At the DFT (r2SCAN) level, cubic Nb₃Ir₂SnO (Fd-3m, cubic) shows a formation energy of -0.8 eV per atom.
According to DFT (r2SCAN), monoclinic CaLaAlGeO₆ (Pc, monoclinic) has a formation energy of -3.1 eV per atom.
According to DFT (r2SCAN), Zr15WO9N16 (P1) has a formation energy of -2.3 eV per atom.
At the r2SCAN+rVV10 level, AlPS4 (C2/m) (no spin) shows a formation energy of -0.7 eV per atom.
According to DFT (r2SCAN), monoclinic TiPt₅Si (Cm, monoclinic) has a formation energy of -0.7 eV per atom.
According to DFT (r2SCAN), tetragonal Ni₃Hg₂Ga₂ (I4/mmm, tetragonal) has a formation energy of -0.1 eV per atom.
At the DFT (r2SCAN) level, cubic Li₂Au (Fm-3m, cubic) shows a formation energy of -0.3 eV per atom.
At the r2SCAN0 level, triclinic BeAl₁₅Hf₇O₃₆(AsO₄) (P1, triclinic) shows a formation energy of -3.3 eV per atom.